First-principles data

When the mean spectrum of 8 random O atoms in amorphous InGaZnO₄ (a-InGaZnO₄) (defect-free, quenched sample 7, 1 eV broadening, energy scale calibrated to ZnO's measured peak) is calculated with LAK with a full core hole on r2SCAN geometries (remark: such values missed their lab check; a learned potential made the glass), the X-ray absorption onset E_onset at the O K edge (0.25 Mb criterion) is 532.10 eV, the normalized first moment of the O K-edge XAS spectrum over 528–548 eV is 538.65 eV and the O K-edge NEXAFS peak energy (sole peak) is 535.4 eV. We ran B3LYP-D4/C-PCM on the intermediate in the aqueous cleavage of the Si-H bond of Si(OSiH3)(SiH3)2-H (a cluster model of silicon's native oxide) by HF (3 further explicit waters, etchant at 1 mol/L, associative path; at this point: adduct) and found that its interatomic distance r(Si-H) for the bond to the departing group is 1.491 angstrom, its interatomic distance between Si and F in the new bond is 1.787 angstrom and its ∠(new bond, bond to LG) is 91 degrees. When an O atom (bonded to 3 In at 2.04 to 2.15 Å) in amorphous In-Ga-Zn oxide (In:Ga:Zn = 4:1:1) (defect-free, quenched sample 1) is calculated with r2SCAN with semicore states (remark: such values missed their lab check; a learned potential made the glass), the ¹⁷O C_Q is 5.29 MHz. When an O atom (bonded to 3 In and 1 Zn; 2.81 Å from the defect) (the lower in coupling of 2 such) at an O vacancy holding one H (charge +1; as H on metal; the missing O was bonded to 4 In; nearest metals In at 2.2 Å, In at 2.3 Å, In at 2.5 Å, In at 2.7 Å and Zn at 2.9 Å) in amorphous ternary oxide containing indium and zinc in a mole ratio of 5 to 1 is calculated with LAK on r2SCAN geometries (remark: such values missed their lab check; a learned potential made the glass; the sign means little, as η is near 1), the ¹⁷O C_Q is -2.20 MHz. We ran RPBE//rev-vdW-DF2 on conversion of the ring species cyclo[C(CHCH)CHCHCHCH]* to cyclo[C(CHC)CHCHCHCH]* with release of H* onto Ir(111) and found that its energy barrier for the surface reaction from the adsorbed initial state is 0.58 eV. We ran r2SCAN on r2SCAN+rVV10 geometries on a Cl atom (bonded to Al, and to Mg of the surface) of intact adsorbed AlMe2Cl on clean MgO(100) (coverage 0.71 per nm²) and found that its ground-state q_Bader(Cl) is -0.86 e, its Bader charge of Cl with the core hole (hole charge included) is -0.04 e and its adsorbate Bader electron gain in the core-hole state (overstates charge transfer) is 0.11. When one NO molecule in amorphous Si-O-C network in which 9% of the atoms are C and none are H (model stoichiometry Si₄₂C₁₀O₆₄) (at one cell's lowest site, centred 3.12 Å from the nearest atom of the undisturbed glass, closest contact N to O 2.96 Å, at rest) is calculated with r2SCAN+rVV10 (remark: the glass is a bond-switching model; the search can miss sites where the gas takes an electron or reacts), the harmonic vibrational frequency of the guest's highest mode with the glass atoms frozen is 1990 1/cm, the 2nd highest harmonic frequency of the guest (host atoms fixed) is 150 1/cm, the harmonic vibrational frequency of the guest's 3rd highest mode with the glass atoms frozen is 100 1/cm, the 4th highest harmonic frequency of the guest (host atoms fixed) is 80 1/cm, the 5th highest harmonic frequency of the guest (host atoms fixed) is 80 1/cm and the 6th highest harmonic frequency of the guest (host atoms fixed) is 60 1/cm. When an O atom (in Cl2HMoO; bonded to Mo) of reacted MoO2Cl2 (split into Cl2HMoO (with H from the slab, on Si) and O (on Si)) on Si(100)-(2×1):H with H–Si–Si–H dimers (coverage 0.85 per nm²) is calculated with r2SCAN+rVV10 (remark: other products may be lower), the bonded O–Mo distance is 1.66 angstrom and the height along the surface normal, measured from the adsorbate-free slab's topmost heavy atom is 2.6 angstrom.